Simulation summary

r²SCAN gives an O atom (neighbours In at 2.18 Å (which has 5 O), In at 2.20 Å (6 O), In at 2.28 Å (4 O), In at 2.30 Å (6 O); 5.05 Å from the defect) at an O vacancy (charge +1; the missing O was bonded to 2 In and 2 Zn; nearest metals In at 2.0 Å, Zn at 2.2 Å, Zn at 2.6 Å, In at 3.2 Å and In at 3.5 Å) in non-crystalline In–Ga–Zn oxide with [In]:[Ga]:[Zn] = 4:2:3 (remark: not checked against measurements; a learned potential made the glass; it may ionize in a larger cell; this form is never the stable one in HSE06) a ¹⁷O isotropic hyperfine coupling constant of -86.0 MHz, a smallest-magnitude principal value of the ¹⁷O hyperfine tensor of -79.0 MHz, an intermediate-magnitude principal value of the ¹⁷O hyperfine tensor of -79.0 MHz and a principal ¹⁷O hyperfine coupling constant of largest magnitude of -102 MHz.
LAK on r²SCAN geometries gives an O atom (neighbours Ga at 1.78 Å (which has 4 O), Zn at 1.92 Å (4 O), Zn at 1.94 Å (3 O); 2.42 Å from the defect) at an O vacancy holding two H (charge +1; as two H on metals; the missing O was bonded to 1 In and 3 Zn; nearest metals Zn at 1.8 Å, In at 2.0 Å, Zn at 2.1 Å, Zn at 3.0 Å and Zn at 3.1 Å) in low-density a-InGaZnO4 (ρ = 4.75 g/cm³) (remark: a learned potential made the glass; the structure isn't a minimum in HSE06; this form is never the stable one in HSE06) a ¹⁷O isotropic hyperfine coupling constant of -35.7 MHz, a smallest-magnitude principal value of the ¹⁷O hyperfine tensor of -14.6 MHz, an intermediate-magnitude principal value of the ¹⁷O hyperfine tensor of -14.9 MHz and a principal ¹⁷O hyperfine coupling constant of largest magnitude of -77.6 MHz.
r²SCAN gives an O atom (neighbours Ga at 1.81 Å (which has 3 O), Ga at 1.86 Å (4 O), Zn at 2.03 Å (3 O); 2.88 Å from the defect) at an O vacancy (charge +1; the missing O was bonded to 3 Ga; nearest metals Ga at 1.6 Å, Ga at 1.7 Å, Ga at 2.6 Å, Ga at 3.3 Å and Ga at 3.4 Å) in amorphous Ga-Zn oxide (Ga:Zn = 5:1) (remark: not checked against measurements; a learned potential made the glass; the structure isn't a minimum in HSE06; this form is never the stable one in HSE06) a ¹⁷O isotropic hyperfine coupling constant of -32.6 MHz, a smallest-magnitude principal value of the ¹⁷O hyperfine tensor of -10.6 MHz, an intermediate-magnitude principal value of the ¹⁷O hyperfine tensor of -11.6 MHz and a principal ¹⁷O hyperfine coupling constant of largest magnitude of -75.5 MHz.
r²SCAN predicts that an O atom (neighbours Ga at 1.86 Å (which has 4 O), Ga at 1.89 Å (5 O), In at 2.15 Å (4 O); 5.02 Å from the defect) at an O vacancy holding one H (charge 0; as H on metal; the missing O was bonded to 3 Ga; nearest metals Ga at 1.7 Å, Ga at 1.9 Å, Ga at 2.2 Å, In at 3.1 Å and Ga at 3.4 Å) in non-crystalline In-Ga oxide of metal composition In:Ga = 1:5 (remark: not checked against measurements; a learned potential made the glass; this form is never the stable one in HSE06) has a ¹⁷O isotropic hyperfine coupling constant of -94.0 MHz, a smallest-magnitude principal value of the ¹⁷O hyperfine tensor of -81.0 MHz, an intermediate-magnitude principal value of the ¹⁷O hyperfine tensor of -81.0 MHz and a principal ¹⁷O hyperfine coupling constant of largest magnitude of -119 MHz.
HSE06 on r²SCAN geometries predicts that an O atom (neighbours Ga at 1.88 Å (which has 4 O), Ga at 1.89 Å (3 O), Ga at 1.92 Å (4 O); 2.89 Å from the defect) at an O vacancy (charge +1; the missing O was bonded to 3 Ga; nearest metals Ga at 1.8 Å, Ga at 1.8 Å, Ga at 1.9 Å, Ga at 3.4 Å and Ga at 3.5 Å) in amorphous Ga2O3 (remark: not checked against measurements; a learned potential made the glass; this form is never the stable one in HSE06) has a ¹⁷O isotropic hyperfine coupling constant of -59.7 MHz, a smallest-magnitude principal value of the ¹⁷O hyperfine tensor of -47.5 MHz, an intermediate-magnitude principal value of the ¹⁷O hyperfine tensor of -47.6 MHz and a principal ¹⁷O hyperfine coupling constant of largest magnitude of -84.1 MHz.
LAK on r²SCAN geometries gives an O atom (neighbours Ga at 1.83 Å (which has 3 O), Zn at 1.95 Å (4 O), In at 2.16 Å (6 O); 2.6 Å from the defect) at an O vacancy (charge +1; the missing O was bonded to 1 In, 1 Ga and 1 Zn; nearest metals Ga at 1.6 Å, Zn at 1.7 Å, In at 2.3 Å, Zn at 3.4 Å and In at 3.5 Å) in non-crystalline In–Ga–Zn oxide with [In]:[Ga]:[Zn] = 5:1:3 (remark: not checked against measurements; a learned potential made the glass; it may ionize in a larger cell; this form is never the stable one in HSE06) a ¹⁷O isotropic hyperfine coupling constant of -48.9 MHz, a smallest-magnitude principal value of the ¹⁷O hyperfine tensor of -38.0 MHz, an intermediate-magnitude principal value of the ¹⁷O hyperfine tensor of -38.3 MHz and a principal ¹⁷O hyperfine coupling constant of largest magnitude of -70.4 MHz.
HSE06 on r²SCAN geometries predicts that an O atom (neighbours Ga at 1.87 Å (which has 4 O), Zn at 1.92 Å (3 O), Zn at 2.03 Å (4 O), In at 2.52 Å (6 O); 3.32 Å from the defect) at an O vacancy (charge +1; the missing O was bonded to 2 In and 2 Zn; nearest metals Zn at 1.7 Å, In at 2.3 Å, In at 2.8 Å, Zn at 3.1 Å and Ga at 3.1 Å) in amorphous In-Ga-Zn oxide (In:Ga:Zn = 1:1:2) (remark: not checked against measurements; a learned potential made the glass; it may ionize in a larger cell; this form is never the stable one in HSE06) has a ¹⁷O isotropic hyperfine coupling constant of -107 MHz, a smallest-magnitude principal value of the ¹⁷O hyperfine tensor of -92.0 MHz, an intermediate-magnitude principal value of the ¹⁷O hyperfine tensor of -92.0 MHz and a principal ¹⁷O hyperfine coupling constant of largest magnitude of -138 MHz.
LAK on r²SCAN geometries gives an O atom (neighbours Ga at 1.85 Å (which has 4 O), Zn at 1.93 Å (3 O), Zn at 2.07 Å (4 O), Zn at 2.14 Å (4 O); 2.88 Å from the defect) at interstitial H (charge 0; as H on metal; nearest metals Zn at 1.7 Å, Zn at 1.9 Å, Ga at 3.1 Å, Zn at 3.4 Å and Ga at 3.6 Å) in amorphous Ga-Zn oxide (Ga:Zn = 1:1) (remark: a learned potential made the glass; the structure isn't a minimum in HSE06; this form is never the stable one in HSE06) a ¹⁷O isotropic hyperfine coupling constant of -16.3 MHz, a smallest-magnitude principal value of the ¹⁷O hyperfine tensor of -6.7 MHz, an intermediate-magnitude principal value of the ¹⁷O hyperfine tensor of -7.0 MHz and a principal ¹⁷O hyperfine coupling constant of largest magnitude of -35.2 MHz.
LAK on r²SCAN geometries gives an O atom (neighbours Zn at 1.91 Å (which has 4 O), Zn at 1.92 Å (4 O), Zn at 1.92 Å (4 O); 2.51 Å from the defect) with the most spin in its sphere at interstitial H (charge 0; as H on metal; nearest metals Zn at 1.7 Å, Zn at 1.8 Å, Zn at 2.1 Å, Zn at 3.0 Å and Zn at 3.1 Å) in non-crystalline In-Zn oxide of metal composition In:Zn = 1:5 (remark: a learned potential made the glass; the structure isn't a minimum in HSE06; this form is never the stable one in HSE06) a ¹⁷O isotropic hyperfine coupling constant of -28.0 MHz, a smallest-magnitude principal value of the ¹⁷O hyperfine tensor of -3.2 MHz, an intermediate-magnitude principal value of the ¹⁷O hyperfine tensor of -3.7 MHz and a principal ¹⁷O hyperfine coupling constant of largest magnitude of -77.2 MHz.
LAK on r²SCAN geometries gives an O atom (neighbours Ga at 1.81 Å (which has 3 O), Zn at 1.99 Å (5 O), Zn at 2.03 Å (3 O), Zn at 2.11 Å (4 O); 2.68 Å from the defect) at an O vacancy holding one H (charge 0; as H on metal; the missing O was bonded to 2 Ga and 1 Zn; nearest metals Zn at 1.6 Å, Ga at 1.8 Å, Zn at 3.0 Å, Ga at 3.0 Å and Zn at 3.4 Å) in non-crystalline Ga-Zn oxide of metal composition Ga:Zn = 1:2 (remark: not checked against measurements; a learned potential made the glass; this form is never the stable one in HSE06) a ¹⁷O isotropic hyperfine coupling constant of -37.6 MHz, a smallest-magnitude principal value of the ¹⁷O hyperfine tensor of -22.9 MHz, an intermediate-magnitude principal value of the ¹⁷O hyperfine tensor of -23.3 MHz and a principal ¹⁷O hyperfine coupling constant of largest magnitude of -66.4 MHz.
HSE06 on r²SCAN geometries predicts that an O atom (neighbours Ga at 1.81 Å (which has 3 O), Ga at 2.09 Å (5 O), In at 2.09 Å (5 O); 3.63 Å from the defect) at interstitial H (charge 0; as a hydroxyl; nearest metals Ga at 2.1 Å, Ga at 2.4 Å, Zn at 2.4 Å, Ga at 2.6 Å and Ga at 3.3 Å) in non-crystalline In–Ga–Zn oxide with [In]:[Ga]:[Zn] = 1:4:1 (remark: not checked against measurements; a learned potential made the glass; it may ionize in a larger cell; this form is never the stable one in HSE06) has a ¹⁷O isotropic hyperfine coupling constant of -46.8 MHz, a smallest-magnitude principal value of the ¹⁷O hyperfine tensor of -30.6 MHz, an intermediate-magnitude principal value of the ¹⁷O hyperfine tensor of -31.7 MHz and a principal ¹⁷O hyperfine coupling constant of largest magnitude of -78.1 MHz.
LAK on r²SCAN geometries gives an O atom (neighbours Ga at 1.85 Å (which has 4 O), Ga at 1.85 Å (3 O), Zn at 1.98 Å (4 O); 2.8 Å from the defect) at an O vacancy holding one H (charge 0; as H on metal; the missing O was bonded to 2 Ga and 1 Zn; nearest metals Ga at 1.7 Å, Zn at 2.0 Å, Ga at 2.8 Å, Ga at 3.3 Å and Ga at 3.3 Å) in non-crystalline In–Ga–Zn oxide with [In]:[Ga]:[Zn] = 1:3:2 (remark: not checked against measurements; a learned potential made the glass; it may ionize in a larger cell; this form is never the stable one in HSE06) a ¹⁷O isotropic hyperfine coupling constant of -81.0 MHz, a smallest-magnitude principal value of the ¹⁷O hyperfine tensor of -69.0 MHz, an intermediate-magnitude principal value of the ¹⁷O hyperfine tensor of -69.0 MHz and a principal ¹⁷O hyperfine coupling constant of largest magnitude of -105 MHz.
r²SCAN gives an O atom (neighbours Zn at 1.90 Å (which has 4 O), Zn at 1.94 Å (4 O), Zn at 1.99 Å (4 O), Zn at 2.27 Å (4 O); 2.21 Å from the defect) at an O vacancy (charge +1; the missing O was bonded to 1 Ga and 3 Zn; nearest metals Zn at 1.7 Å, Zn at 2.0 Å, Zn at 2.6 Å, Ga at 2.7 Å and Ga at 3.4 Å) in non-crystalline In–Ga–Zn oxide with [In]:[Ga]:[Zn] = 1:3:6 (remark: not checked against measurements; a learned potential made the glass; this form is never the stable one in HSE06) a ¹⁷O isotropic hyperfine coupling constant of -68.2 MHz, a smallest-magnitude principal value of the ¹⁷O hyperfine tensor of -60.3 MHz, an intermediate-magnitude principal value of the ¹⁷O hyperfine tensor of -60.6 MHz and a principal ¹⁷O hyperfine coupling constant of largest magnitude of -83.8 MHz.
r²SCAN gives an O atom (neighbours Ga at 1.82 Å (which has 3 O), In at 2.14 Å (6 O), In at 2.17 Å (6 O); 2.98 Å from the defect) at an O vacancy (charge +1; the missing O was bonded to 1 In and 2 Ga; nearest metals Ga at 1.8 Å, Ga at 2.1 Å, In at 2.6 Å, Ga at 3.3 Å and Zn at 3.6 Å) in non-crystalline In–Ga–Zn oxide with [In]:[Ga]:[Zn] = 3:2:1 (remark: not checked against measurements; a learned potential made the glass; it may ionize in a larger cell; this form is never the stable one in HSE06) a ¹⁷O isotropic hyperfine coupling constant of -40.8 MHz, a smallest-magnitude principal value of the ¹⁷O hyperfine tensor of -33.2 MHz, an intermediate-magnitude principal value of the ¹⁷O hyperfine tensor of -33.5 MHz and a principal ¹⁷O hyperfine coupling constant of largest magnitude of -55.9 MHz.
LAK on r²SCAN geometries predicts that an O atom (neighbours Ga at 1.84 Å (which has 3 O), Zn at 2.00 Å (4 O), Zn at 2.04 Å (4 O), Zn at 2.22 Å (4 O); 2.8 Å from the defect) at an O vacancy (charge +1; the missing O was bonded to 1 Ga and 2 Zn; nearest metals Ga at 1.8 Å, Zn at 1.9 Å, Zn at 2.0 Å, Zn at 3.2 Å and Ga at 3.2 Å) in non-crystalline Ga-Zn oxide of metal composition Ga:Zn = 1:5 (remark: not checked against measurements; a learned potential made the glass; this form is never the stable one in HSE06) has a ¹⁷O isotropic hyperfine coupling constant of -53.2 MHz, a smallest-magnitude principal value of the ¹⁷O hyperfine tensor of -41.1 MHz, an intermediate-magnitude principal value of the ¹⁷O hyperfine tensor of -41.2 MHz and a principal ¹⁷O hyperfine coupling constant of largest magnitude of -77.3 MHz.
LAK on r²SCAN geometries gives an O atom (neighbours Zn at 1.90 Å (which has 3 O), Zn at 1.96 Å (4 O), Zn at 2.07 Å (4 O), In at 2.23 Å (6 O); 2.18 Å from the defect) at an O vacancy (charge +1; the missing O was bonded to 1 In and 3 Zn; nearest metals Zn at 1.9 Å, Zn at 2.0 Å, Zn at 2.1 Å, In at 2.2 Å and Zn at 3.1 Å) in non-crystalline In-Zn oxide of metal composition In:Zn = 1:3 (remark: not checked against measurements; a learned potential made the glass; it may ionize in a larger cell; this form is never the stable one in HSE06) a ¹⁷O isotropic hyperfine coupling constant of -40.5 MHz, a smallest-magnitude principal value of the ¹⁷O hyperfine tensor of -30.8 MHz, an intermediate-magnitude principal value of the ¹⁷O hyperfine tensor of -31.0 MHz and a principal ¹⁷O hyperfine coupling constant of largest magnitude of -59.6 MHz.
r²SCAN gives an O atom (neighbours Ga at 1.91 Å (which has 3 O), Zn at 1.99 Å (4 O), In at 2.09 Å (5 O), Zn at 2.10 Å (5 O); 2.51 Å from the defect) at an O vacancy (charge +1; the missing O was bonded to 1 In and 2 Ga; nearest metals Ga at 1.8 Å, Ga at 2.0 Å, In at 2.3 Å, Ga at 3.4 Å and Zn at 3.6 Å) in non-crystalline In–Ga–Zn oxide with [In]:[Ga]:[Zn] = 2:3:1 (remark: not checked against measurements; a learned potential made the glass; this form is never the stable one in HSE06) a ¹⁷O isotropic hyperfine coupling constant of -87.0 MHz, a smallest-magnitude principal value of the ¹⁷O hyperfine tensor of -74.0 MHz, an intermediate-magnitude principal value of the ¹⁷O hyperfine tensor of -74.0 MHz and a principal ¹⁷O hyperfine coupling constant of largest magnitude of -114 MHz.
r²SCAN gives an O atom (neighbours Ga at 1.82 Å (which has 4 O), Ga at 1.83 Å (4 O), In at 2.20 Å (4 O); 3.16 Å from the defect) at an O vacancy (charge +1; the missing O was bonded to 1 In and 2 Ga; nearest metals In at 2.1 Å, Ga at 2.3 Å, Ga at 2.4 Å, In at 3.1 Å and Ga at 3.5 Å) in amorphous In-Ga oxide (In:Ga = 1:2) (remark: not checked against measurements; a learned potential made the glass; this form is never the stable one in HSE06) a ¹⁷O isotropic hyperfine coupling constant of -70.0 MHz, a smallest-magnitude principal value of the ¹⁷O hyperfine tensor of -61.2 MHz, an intermediate-magnitude principal value of the ¹⁷O hyperfine tensor of -61.2 MHz and a principal ¹⁷O hyperfine coupling constant of largest magnitude of -87.7 MHz.
LAK on r²SCAN geometries gives an O atom (neighbours Zn at 1.96 Å (which has 4 O), Zn at 2.06 Å (4 O), In at 2.10 Å (6 O), In at 2.21 Å (7 O); H at 2.28 Å; 2.28 Å from the defect) at interstitial H (charge 0; as H on metal; nearest metals Zn at 1.7 Å, Zn at 2.0 Å, In at 2.9 Å, In at 3.0 Å and In at 3.2 Å) in amorphous In-Ga-Zn oxide (In:Ga:Zn = 3:1:1) (remark: a learned potential made the glass; the structure isn't a minimum in HSE06; this form is never the stable one in HSE06) a ¹⁷O isotropic hyperfine coupling constant of -33.3 MHz, a smallest-magnitude principal value of the ¹⁷O hyperfine tensor of -19.2 MHz, an intermediate-magnitude principal value of the ¹⁷O hyperfine tensor of -19.5 MHz and a principal ¹⁷O hyperfine coupling constant of largest magnitude of -61.3 MHz.
LAK on r²SCAN geometries gives an O atom (neighbours Ga at 1.87 Å (which has 5 O), In at 2.09 Å (6 O), In at 2.19 Å (4 O), In at 2.40 Å (6 O); 3.58 Å from the defect) at an O vacancy (charge +1; the missing O was bonded to 2 In and 1 Ga; nearest metals In at 2.0 Å, Ga at 3.1 Å, In at 3.1 Å, Ga at 3.2 Å and Ga at 3.2 Å) in amorphous In-Ga oxide (In:Ga = 1:1) (remark: not checked against measurements; a learned potential made the glass; this form is never the stable one in HSE06) a ¹⁷O isotropic hyperfine coupling constant of -70.4 MHz, a smallest-magnitude principal value of the ¹⁷O hyperfine tensor of -58.6 MHz, an intermediate-magnitude principal value of the ¹⁷O hyperfine tensor of -58.9 MHz and a principal ¹⁷O hyperfine coupling constant of largest magnitude of -93.7 MHz.
HSE06 on r²SCAN geometries predicts that an O atom (neighbours Zn at 1.96 Å (which has 4 O), In at 2.19 Å (5 O), In at 2.20 Å (6 O), In at 2.23 Å (6 O); 2.37 Å from the defect) at interstitial H (charge 0; as H on metal; nearest metals Zn at 1.7 Å, In at 2.5 Å, Ga at 2.6 Å, In at 2.7 Å and In at 2.7 Å) in non-crystalline In–Ga–Zn oxide with [In]:[Ga]:[Zn] = 2:1:1 (remark: a learned potential made the glass; this form is never the stable one in HSE06) has a ¹⁷O isotropic hyperfine coupling constant of -30.0 MHz, a smallest-magnitude principal value of the ¹⁷O hyperfine tensor of 1.0 MHz, an intermediate-magnitude principal value of the ¹⁷O hyperfine tensor of 1.0 MHz and a principal ¹⁷O hyperfine coupling constant of largest magnitude of -91.0 MHz.
r²SCAN predicts that an O atom (neighbours In at 2.14 Å (which has 6 O), Zn at 2.15 Å (5 O), In at 2.17 Å (6 O), In at 2.18 Å (4 O); 2.97 Å from the defect) at an O vacancy holding one H (charge 0; as H on metal; the missing O was bonded to 4 In; nearest metals In at 1.9 Å, In at 2.3 Å, Zn at 2.6 Å, In at 2.8 Å and In at 2.9 Å) in amorphous In-Ga-Zn oxide (In:Ga:Zn = 10:1:1) (remark: not checked against measurements; a learned potential made the glass; it may ionize in a larger cell; this form is never the stable one in HSE06) has a ¹⁷O isotropic hyperfine coupling constant of -44.4 MHz, a smallest-magnitude principal value of the ¹⁷O hyperfine tensor of -33.0 MHz, an intermediate-magnitude principal value of the ¹⁷O hyperfine tensor of -33.2 MHz and a principal ¹⁷O hyperfine coupling constant of largest magnitude of -67.0 MHz.
LAK on r²SCAN geometries predicts that an O atom (neighbours Zn at 2.04 Å (which has 4 O), In at 2.09 Å (4 O), In at 2.21 Å (6 O), In at 2.26 Å (6 O); 3.61 Å from the defect) at an O vacancy (charge +1; the missing O was bonded to 2 In and 1 Zn; nearest metals In at 2.0 Å, Zn at 2.1 Å, In at 2.2 Å, In at 3.1 Å and In at 3.3 Å) in non-crystalline In-Zn oxide of metal composition In:Zn = 1:1 (remark: not checked against measurements; a learned potential made the glass; it may ionize in a larger cell; this form is never the stable one in HSE06) has a ¹⁷O isotropic hyperfine coupling constant of -28.9 MHz, a smallest-magnitude principal value of the ¹⁷O hyperfine tensor of -21.5 MHz, an intermediate-magnitude principal value of the ¹⁷O hyperfine tensor of -21.7 MHz and a principal ¹⁷O hyperfine coupling constant of largest magnitude of -43.6 MHz.
r²SCAN predicts that an O atom (neighbours In at 2.11 Å (which has 5 O), In at 2.17 Å (4 O), In at 2.18 Å (6 O), In at 2.29 Å (6 O); 3.33 Å from the defect) at an O vacancy (charge +1; the missing O was bonded to 2 In and 1 Ga; nearest metals In at 1.8 Å, In at 2.1 Å, Ga at 2.6 Å, Ga at 3.2 Å and Ga at 3.4 Å) in non-crystalline In-Ga oxide of metal composition In:Ga = 2:1 (remark: not checked against measurements; a learned potential made the glass; this form is never the stable one in HSE06) has a ¹⁷O isotropic hyperfine coupling constant of -33.3 MHz, a smallest-magnitude principal value of the ¹⁷O hyperfine tensor of -25.3 MHz, an intermediate-magnitude principal value of the ¹⁷O hyperfine tensor of -25.4 MHz and a principal ¹⁷O hyperfine coupling constant of largest magnitude of -49.2 MHz.
LAK on r²SCAN geometries gives an O atom (neighbours Ga at 1.81 Å (which has 4 O), Zn at 1.91 Å (4 O), Zn at 1.96 Å (5 O); 5.08 Å from the defect) at interstitial H (charge 0; as H on metal; nearest metals Zn at 1.7 Å, Zn at 1.8 Å, Zn at 2.1 Å, Ga at 3.3 Å and Ga at 3.5 Å) in non-crystalline Ga-Zn oxide of metal composition Ga:Zn = 2:1 (remark: a learned potential made the glass; this form is never the stable one in HSE06) a ¹⁷O isotropic hyperfine coupling constant of -25.2 MHz, a smallest-magnitude principal value of the ¹⁷O hyperfine tensor of -12.3 MHz, an intermediate-magnitude principal value of the ¹⁷O hyperfine tensor of -12.6 MHz and a principal ¹⁷O hyperfine coupling constant of largest magnitude of -50.8 MHz.
LAK on r²SCAN geometries predicts that an O atom (neighbours Zn at 1.90 Å (which has 3 O), Zn at 1.97 Å (4 O), Zn at 1.98 Å (4 O), Zn at 2.25 Å (5 O); 2.46 Å from the defect) at interstitial H (charge 0; as H on metal; nearest metals Zn at 1.7 Å, In at 2.0 Å, Zn at 2.7 Å, In at 2.8 Å and Zn at 3.2 Å) in non-crystalline In–Ga–Zn oxide with [In]:[Ga]:[Zn] = 1:1:4 (remark: a learned potential made the glass; the structure isn't a minimum in HSE06; this form is never the stable one in HSE06) has a ¹⁷O isotropic hyperfine coupling constant of -23.5 MHz, a smallest-magnitude principal value of the ¹⁷O hyperfine tensor of -4.1 MHz, an intermediate-magnitude principal value of the ¹⁷O hyperfine tensor of -4.2 MHz and a principal ¹⁷O hyperfine coupling constant of largest magnitude of -62.0 MHz.